Simulation summary

Crystal; Space group; Functional; Result; measured
yttrium niobium aluminum carbide (Y2Nb4Al3C3); C2/c, #15; r²SCAN; "mean net atomic charge of Y from Bader analysis 1.65 e; mean net atomic charge of Nb from Bader analysis 1.09 e; mean net atomic charge of Al from Bader analysis -0.67 e; mean net atomic charge of C from Bader analysis -1.89 e"; -
rubidium platinum telluride (Rb2PtTe2); Immm, #71; r2SCAN+rVV10 shifted to the HSE06 gap; "refractive index at 589 nm for light polarized along a 3.42; n_b(589 nm) 2.87; n_c(589 nm) 2.19"; -
F2OSi; P2_1, #4; HSE06; "theoretical smallest direct gap 8.97 eV; theoretical energy gap including spin-orbit interaction 8.85 eV"; -
Ca-Pt-Al compound CaPtAl9; P6_3/mmc, #194; r²SCAN; "platinum 5d occupation number per atom 9.0; E_F-referenced center of mass of the occupied Pt 5d partial DOS -5.30 eV; aluminum 3p occupation number per atom 2.2; E_F-referenced center of mass of the occupied Al 3p partial DOS -3.92 eV"; -
rhombohedral antimony telluride; R-3m, #166; r2SCAN+rVV10; "density-of-states mass of conduction electrons 0.53 mₑ; 300 K effective density of conduction-band states N_C 9.7e+18 cm⁻³; energy separation between the two lowest conduction bands 0.06 eV; effective mass of a hole (m*_h) 0.12 mₑ; effective hole mass for density of states calculations 0.11 mₑ; valence band effective density of states N_v at 300 K 8.8e+17 cm⁻³"; hole mass 0.34 m_e (trigonal, density-of-states)
NaDySeS; R3m; r²SCAN; mean atomic volume 24.0 Å³ per atom; -
C15 Laves phase CeMg2; -; r²SCAN; "real part of the dielectric constant at a wavelength of 633 nm -11; Im(ε) at 633 nm 14"; -
Ca-Sc-Au-In compound CaSc2Au4In; R-3m, #166; r²SCAN; "zz component of the Ca electric-field-gradient tensor in its principal axis system -1.75 ×10²¹ V/m²; electric field gradient asymmetry η at the calcium nucleus 0.00; Ca NQCC (absolute value) 1.73 MHz; highest NQR transition frequency for Ca 0.371 MHz; zz component of the Sc electric-field-gradient tensor in its principal axis system 2.53 ×10²¹ V/m²; electric field gradient asymmetry η at the scandium nucleus 0.00"; -
CoO6PtSb; P4_2nm, #102; r2SCAN+U shifted to the HSE06 gap; "n_o(589 nm) 2.87; n_c(589 nm) 2.99"; -
La-Sn compound La5Sn13; Immm, #71; r²SCAN; ρλ along the worst axis 111 ×10⁻¹⁶ Ω m²; -
Sc2SnC; P63/mmc; r²SCAN; "scandium 3d density of states at the Fermi energy per eV per scandium atom 0.62; tin 5s density of states at the Fermi energy per eV per tin atom 0.028; tin 5p density of states at the Fermi energy per eV per tin atom 0.29; carbon 2p density of states at the Fermi energy per eV per carbon atom 0.015"; -
MgMn4P2; Cmmm; r²SCAN; highest spin moment in any atom-centred sphere 3.33 Bohr magnetons; -
magnesium aluminum silicide (MgAlSi); Pnma, #62; r²SCAN; "Al NQCC (absolute value) 1.27 MHz; highest NQR transition frequency for Al 0.372 MHz; zz component of the Si electric-field-gradient tensor in its principal axis system 1.19 ×10²¹ V/m²; electric field gradient asymmetry η at the silicon nucleus 0.70"; -
Zr5Ru4Cu; P4/mmm; r²SCAN; bulk modulus B 175 GPa; -
silver cobalt uranium sulfide (Ag2Co2US6); C2/m, #12; r²SCAN; "mean net atomic charge of Ag from Bader analysis 0.47 e; mean net atomic charge of Co from Bader analysis 0.77 e; mean net atomic charge of U from Bader analysis 2.07 e; mean net atomic charge of S from Bader analysis -0.76 e"; -
Rh-Pt-Sn compound Rh3PtSn2; Pmc2_1, #26; r²SCAN; mean atomic volume 16.0 Å³ per atom; -
La2Ru2CP2; C2/m; r²SCAN; "average Bader volume of La 21.1 Å³; average Bader volume of Ru 16.9 Å³; average Bader volume of C 12.4 Å³; average Bader volume of P 20.3 Å³"; -
Li4ScIn3Si8O24; P2; r²SCAN; "zz component of the Sc electric-field-gradient tensor in its principal axis system 1.38 ×10²¹ V/m²; electric field gradient asymmetry η at the scandium nucleus 0.92; Sc NQCC (absolute value) 7.36 MHz; highest NQR transition frequency for Sc 1.43 MHz"; -
lithium magnesium uranium sulfide (Li3Mg2US6); C2/m, #12; r²SCAN; magnitude of the spin contribution to the uranium magnetic moment in the presence of SOC 1.09 Bohr magnetons; -
C13H13ClO5; C2, #5; r2SCAN+rVV10; "chlorine 3p occupation number per atom 5.2; occupied Cl 3p band center relative to the valence band maximum -2.88 eV"; -
Lu-Fe-Ga compound Lu2FeGa8; P4/mmm, #123; r²SCAN; ΔE_f -0.41 eV atom⁻¹; -
Na-Pd-Pt-In compound Na2PdPtIn4; Amm2, #38; r²SCAN; "intraband plasma frequency 5.20 eV; √⟨v_F²⟩ 7.86 ×10⁵ m/s; ρ·λ 15.2 ×10⁻¹⁶ Ω m²; minimum plasma energy ħω_p 3.80 eV; largest principal plasma frequency 6.04 eV; ρ × λ (best axis) 12.5 ×10⁻¹⁶ Ω m²"; -
NO5Pu; Imm2, #44; r2SCAN+rVV10; electron effective mass m* 4.50 mₑ; -
samarium iron gallium sulfide (Sm3FeGaS7); P6_3, #173; r²SCAN; "mean net atomic charge of Sm from Bader analysis 1.98 e; mean net atomic charge of Fe from Bader analysis 1.07 e; mean net atomic charge of Ga from Bader analysis 1.32 e; mean net atomic charge of S from Bader analysis -1.19 e"; -